Computed values

RPBE//rev-vdW-DF2 run on NiCl2* + Al* → AlCl* + NiCl* on Al-terminated NiAl(100) (remark: this method puts whole depositions too far uphill) finished: reaction energy at infinite separation of the adsorbed species = -0.17 eV
optB88-vdW//rev-vdW-DF2 run on reaction H2* → 2 H* on Al-terminated D023-ZrAl3(110) (remark: not checked against measurements) finished: reaction energy at infinite separation of the adsorbed species = -0.48 eV
rev-vdW-DF2//r2SCAN+rVV10 run on clean Co(0001), reaction Cl* + SiH3* → SiH3Cl (ligand's removal by a reducing agent's fragment; following SiH3Cl → SiH3* + Cl*; the grafted Si is bonded to three Co of the surface), 0.84 nm² surface cell (remark: not checked against measurements) finished: E_rxn to fully separated products = 2.34 eV
RPBE//rev-vdW-DF2 run on fragmentation of Si(CH3)3(OC(CH3)(CHC(CH3)(O))) adsorbed on Pt(111) into the surface species Si(CH3)3 and 2,4-pentanedionate, acac: acetylacetonate (remark: not checked against measurements) finished: reaction energy at infinite separation of the adsorbed species = 0.16 eV
ωB97M-V//r2SCAN+rVV10 run on fluorinated α-Al2O3(0001), with 15.3 F per nm², ligand transfer F* + B(CH3)3 → CH3* + BF(CH3)2, which hands CH3 to a top Al atom (originally bonded to 3 O and 3 F), 1.37 nm² cell (remark: not checked against measurements; a surface atom is also pulled from its site; the product has a lower form) finished: reaction energy from the separated reactants to the separated products = 2.56 eV, E_des of the gaseous product = 0.65 eV
r2SCAN+rVV10 run on α-cristobalite SiO2(101) with 4.9 single silanols per nm², reaction O-AlBr2* + NH3 → O-AlBr(NH2)* + HBr (co-reactant's ligand exchange; following O-H* + AlBr3 → O-AlBr2* + HBr; the grafted Al is bonded to one O and one OH of the surface), 1.63 nm² cell (remark: not checked against measurements) finished: overall reaction energy at the most favourable site found (isolated reactants → isolated products) = 0.69 eV
r2SCAN+rVV10 run on otherwise H-covered 3C-SiC(001)-2×1, reaction SiH2(g) → SiH2* (addition to dangling bonds; one Si atom bonds to the bare site) at a bare Si atom, Si-H at a neighbouring site, 1.52 nm² periodic surface cell (remark: not checked against measurements; a structure isn't fully relaxed) finished: ΔE_rxn from the separated reactants to the product = -2.71 eV
RPBE//rev-vdW-DF2 run on N2O* dissociation to NO* and N* on the Rh(111) surface at a Cp precoverage of 1.9 nm⁻², surface cell area 1.57 nm² (remark: not checked against measurements) finished: reaction energy at infinite separation of the adsorbed species = -1.62 eV